Computed values

[r2SCAN+rVV10] Ga4GeSe7 (Pc): Bader volume averaged over Ga sites = 14.4 Å^3, Bader volume averaged over Ge sites = 26.7 Å^3, Bader volume averaged over Se sites = 32.3 Å^3
[r2SCAN] Mg₂TiPd₈ (C2/m): Bader volume averaged over Mg sites = 5.5 Å^3, Bader volume averaged over Ti sites = 9.6 Å^3, Bader volume averaged over Pd sites = 18.3 Å^3
[r2SCAN+rVV10] BaAlBi₂ (Cmcm): intraband plasma frequency = 4.14 eV, √⟨v_F²⟩ = 8.67 ×10⁵ m/s, λ × ρ_0 = 26.9 ×10⁻¹⁶ Ω m², lowest Drude plasma frequency = 1.51 eV, ω_p,max = 5.70 eV, ρλ product along the best axis = 15.0 ×10⁻¹⁶ Ω m²
[r2SCAN+rVV10] ordered GaSe₀.₅S₀.₅ (P-3m1): valence-band separation E_v1 − E_v2 = 0.78 eV
[r2SCAN] Ti₂CTe (R3m): mean net atomic charge of Ti from Bader analysis = 1.52 e, mean net atomic charge of C from Bader analysis = -2.09 e, mean net atomic charge of Te from Bader analysis = -0.94 e
[r2SCAN+rVV10] tetradymite (Bi14Te13S8) (R-3): m_e* (DOS) = 0.16 m_e, effective conduction band density of states (300 K) = 1.6e+18 cm⁻³, energy offset of the second conduction band from the first = 0.68 eV, effective mass (holes) = 0.38 m_e, density-of-states mass m_d* for holes = 0.35 m_e, hole effective density of states (Nv) at 300 K = 5.2e+18 cm⁻³
[HSE06] Cu2MnSnTe4 (I-42m): calculated band gap = 0.81 eV
[r2SCAN] La2Zn3GaGe4 (P-4m2): imaginary part of the interband dielectric function at 3 eV = 18, imaginary part of the interband dielectric function at 5 eV = 6.5
[r2SCAN] Ca₂PtGe₂ (C2/m): ε_1 at 633 nm = 7.4, ε_2 at 633 nm = 13
[r2SCAN+rVV10 shifted to the HSE06 gap] Pa₂TeCl₈ (C2/m): long-wavelength refractive index = 2.07, electronic dielectric constant = 4.30, real refractive index (589 nm) = 3.15, long-wavelength birefringence = 0.463, Δn at 589 nm = 2.459, optical absorption edge at 1 μm⁻¹ (direct transitions only) = 2.06 eV
[r2SCAN] LiThAsO (P4/nmm): valence-band separation E_v1 − E_v2 = 0.00 eV
[r2SCAN] In₂Ru₂O₇ (Fd-3m): elastic constant C11 = 355 GPa, elastic constant C12 = 139 GPa, elastic constant C44 = 81.4 GPa